First-principles data

r²SCAN+rVV10 run on Ag2InBSe4 [I-4, no. 82], (100)-oriented surface finished: surface energy = 0.68 J/m2
r2SCAN meta-GGA run on Na2TeO3 [P2_1/c, no. 14], (100)-oriented surface finished: surface energy = 0.24 J/m2
r2SCAN meta-GGA run on Ti3PtN [R-3c, no. 167], (10-14)-oriented surface finished: surface energy = 2.33 J/m2
r2SCAN meta-GGA run on DyFe2Si2 [I4/mmm, no. 139], (103)-oriented surface finished: surface energy = 1.65 J/m2
r2SCAN meta-GGA run on NdGaC [C2/m, no. 12], (11-2)-oriented surface finished: surface energy = 0.90 J/m2
r²SCAN+U+rVV10 run on CaCu3Fe2Sb2O12 [Pn-3, no. 201], (210)-oriented surface (remark: may be polar) finished: surface energy = 1.74 J/m2
r2SCAN meta-GGA run on Ho2HgPb3 [Cmmm, no. 65], (130)-oriented surface finished: surface energy = 0.72 J/m2
r²SCAN+rVV10 run on Ni3Be2Si [P-3m1, no. 164], (10-12)-oriented surface, NSP calculation finished: surface energy = 2.26 J/m2